DFT results

formula, space group, theory, result
Gd3Rh2Cd3, "P-62m, hexagonal", DFT (r2SCAN), n(Gd 5d) per atom summed over filled states 2.3; barycentre of the filled part of the Gd 5d band referenced to the Fermi energy -2.11 eV; n(Gd 4f) per atom summed over filled states 7.0; barycentre of the filled part of the Gd 4f band referenced to the Fermi energy -5.24 eV; n(Rh 4d) per atom summed over filled states 8.5; barycentre of the filled part of the Rh 4d band referenced to the Fermi energy -2.22 eV
Fe5CoPt2, "I4/mmm, tetragonal", DFT (r2SCAN), V/N 13.0 Å^3/atom
Ba2RhZn3Sn4, "P-4m2, tetragonal", DFT (r2SCAN), plasma frequency 4.33 eV; rms Fermi velocity ⟨v_F²⟩^(1/2) 5.84 ×10⁵ m/s; electrical resistivity times electron MFP 17.6 ×10⁻¹⁶ Ω m²; smallest intraband plasma frequency 2.42 eV; maximum plasma energy ħω_p 5.02 eV; resistivity–mean free path product along the best axis 13.4 ×10⁻¹⁶ Ω m²
SbSeS5, "P1, triclinic", r2SCAN+rVV10, electron effective mass at 4° from the a axis 0.57 m_e; electron effective mass at 15° from the c axis 0.70 m_e; electron effective mass m* along a direction tilted 8° from the reciprocal axis b* 12 m_e
TlHg3F7, "C2/m, monoclinic", DFT (r2SCAN), me* 2.00 m_e
Ta5Si, "Cmmm, orthorhombic", DFT (r2SCAN), absorption cross section per unit volume of a small sphere in water from 400 to 700 nm 13 μm²/μm³; absorption cross section per unit volume of a small sphere in water from 700 to 1350 nm 3.8 μm²/μm³
Sb(SO4)F3, "P212121, orthorhombic", r2SCAN+rVV10, mean Bader charge on antimony atoms 3.32 e; mean Bader charge on sulfur atoms 4.05 e; mean Bader charge on oxygen atoms -1.34 e; mean Bader charge on fluorine atoms -0.67 e
NbCoSi, "P4/nmm, tetragonal", DFT (r2SCAN), N(EF) 0.42 per eV per atom
CsRb2PbBr5, "Immm, orthorhombic", r2SCAN shifted to the HSE06 gap + spin-orbit coupling, refractive index at 589 nm for light polarized along a 2.10; refractive index along the b axis at 589 nm 1.85; RI at 589 nm (along c) 1.87
Ti8GaSb2, "C2/m, monoclinic", DFT (r2SCAN), plasma frequency 1.30 eV; rms Fermi velocity ⟨v_F²⟩^(1/2) 1.56 ×10⁵ m/s; electrical resistivity times electron MFP 48.3 ×10⁻¹⁶ Ω m²; smallest intraband plasma frequency 1.22 eV; maximum plasma energy ħω_p 1.40 eV; resistivity–mean free path product along the best axis 43.2 ×10⁻¹⁶ Ω m²
C30H46, "P-1, triclinic", r2SCAN+rVV10, ΔHf -0.14 eV/atom
CePd2Ge, "Pnma, orthorhombic", DFT (r2SCAN), dNN(Pd–Ge) 2.55 Å; dNN(Ce–Pd) 3.05 Å
Sr2NiPaO6, "C2/m, monoclinic", hybrid DFT (HSE06), max. abs. magnetic moment per Ni atom (within atomic spheres) 0.92 Bohr magnetons
TlMnSeF2, P4/mmm, DFT (r2SCAN), mean Bader charge on thallium atoms 0.74 e; mean Bader charge on manganese atoms 1.60 e; mean Bader charge on selenium atoms -0.71 e; mean Bader charge on fluorine atoms -0.81 e
LiSr2TcO6, "P21/c, monoclinic", DFT (r2SCAN), electron effective mass me* along the b direction 1.0 m_e; electron effective mass at 8° from the a axis 1.1 m_e; conduction-band effective mass at 8° from the normal to the (001) plane 1.2 m_e
LaMgRu2Ge2, "P4mm, tetragonal", DFT (r2SCAN), shear modulus μ 45.9 GPa; Young's modulus 118 GPa; lateral contraction ratio ν 0.29; ρ 7.08 g/cm3; incompressibility K 89.0 GPa; elastic anisotropy index Aᵁ 1.3
Ba4PtTi2O10, "Cmce, orthorhombic", hybrid DFT (HSE06), computed electronic band gap 3.70 eV
MnVF5, Immm, r2SCAN+U, me* along c 19 m_e
Ca4Pt, "I41/amd, tetragonal", DFT (r2SCAN), average interband ε₂ between 800 and 2500 nm 31
LaFeC, "Fmmm, orthorhombic", r2SCAN+rVV10, N(EF) 0.34 per eV per atom
Sr2Mg3InSn4, "P-4m2, tetragonal", DFT (r2SCAN), mean Bader charge on strontium atoms 1.41 e; mean Bader charge on magnesium atoms 1.46 e; mean Bader charge on indium atoms -0.07 e; mean Bader charge on tin atoms -1.78 e
Sr2Cu7, "R-3m, rhombohedral", DFT (r2SCAN), ε2^inter(0.5 eV) 141; ε2^inter(0.75 eV) 76; ε2^inter(1 eV) 40; ε2^inter(1.25 eV) 22; ε2^inter(1.5 eV) 14; ε2^inter(2 eV) 8.5
strontium stannate, "Cmcm, orthorhombic", DFT (r2SCAN), ⟨V_Bader⟩(Sr) 15.2 Å^3; ⟨V_Bader⟩(Sn) 10.2 Å^3; ⟨V_Bader⟩(O) 13.6 Å^3
Sc6RhO12, "R-3, rhombohedral", DFT (r2SCAN), conduction-band effective mass parallel to the ab plane 11 m_e; me* along c 16 m_e